## cubic ordered Si0.5Sn0.375Ge0.125 in #215, substitutional C on the Ge site, 1 in 4
r²SCAN results
density of states within about 0.4 eV of the Fermi energy: 0.046 states/eV per atom

## SrSc2Te4 in P21/m
HSE06 results
calculated widest gap in the density of states around E_F: 0.793 eV
calculated HOMO-LUMO energy gap ΔE_HL: 0.793 eV

## monoclinic TaMo3Ge4Si4 in #6, substitutional Ga on the Si site (next to 3 Ge, 3 Mo, 2 Si and 2 Ta), 1 in 8
r²SCAN results
ΔE_sub: 0.78 eV

## monoclinic Ca2Pt2In (100) in #15, 9.7 Å film
PBEsol results
E_vac − E_F: 3.29 eV

## Ca2Mg4Zn, (0001) film, about 15 Å thick (on the ordered crystal's own axes), with Cd for the outermost Mg
HSE06 results
calculated band gap: 0.00 eV

## orthorhombic Li4AgCu in #38
PBEsol results
remark: doubtful: the cell and its end members may not have kept one structure
excess enthalpy over a mechanical mixture of Amm2 Ag5Cu and Amm2 Li5Cu: -98.01 meV/atom

## Ca3YHf2As6 in C2/m, (010) surface, 11.9 Å film
r²SCAN results
E_vac − E_F: 4.66 eV

## trigonal Ti3Co2Ga3 in #157, neutral Ga antisite on the Ti site, 24-atom cell, from the pure elements
vdW-DF2 results
remark: doubtful: it includes the strain energy of another functional's geometry
energy of formation: 1.66 eV

## monoclinic MnFeAlB2 in #12
SevenNet-l3i5 (machine-learned potential) results
polycrystalline shear modulus in the Voigt-Reuss-Hill approximation: 98.26 GPa
Hill Young's modulus E_H: 253.9 GPa
highest zone-center phonon frequency of the computed cell: 784.4 1/cm
excess enthalpy over a mechanical mixture of Cmmm Mn2AlB2 and Cmmm Fe2AlB2: 6.803 meV/atom
ν_H: 0.292
speed of sound (longitudinal, polycrystalline): 7.597 km s⁻¹

## stannite Cu2ZnSiTe4 in #121, substitutional Nb on the Si site, 1 in 4
vdW-DF-C09 results
remark: doubtful: the moment doesn't fit the electron count, so bands are partly filled on this k-mesh
total spin moment per cell: 0.778 μB
maximum spin magnetic moment on a single atom: 0.701 μB

## hexagonal BaPtTe (11-20) in #194, 4.6 Å film
HSE12 results
conduction band minimum below the vacuum level: 2.49 eV

## CsCuF3 in P4/mbm, (100) surface, 9.7 Å film
HSE06 results
total magnetic moment per atom: 0.20 μ_B/atom

## Hf5Ge3 in P63/mcm, Co substituting for Ge, 1 in 12
HSE06 results
density of states within about 0.4 eV of the Fermi energy: 0.421 states/eV per atom

## orthorhombic Mo2BC (molybdenum boron carbide) in #63, (100) facet, 7.7 Å film
r²SCAN+SOC results
remark: doubtful: it includes the strain energy of another functional's geometry
surface energy γ: 3.21 J m⁻²

## CsTe4 in P21/c, neutral Cs vacancy, 40-atom cell, Cs-rich
r²SCAN results
energy of formation: 3.06 eV

## tetragonal NbPt2 (110) in #139, 11.9 Å film
r²SCAN results
calculated band gap: 0.00 eV